[r2SCAN] TiAg₇ (space group Fm-3m): G-modulus = 32 GPa, Young's modulus E = 86 GPa